cubic InP (F4̄3m), Sb_In defect, defect charge of +2; PBEsol; distance from Sb to P (the 4 nearest P): 2.54 Å; stretching force constant between Sb and P (the 4 nearest P): 5.6 eV/Å²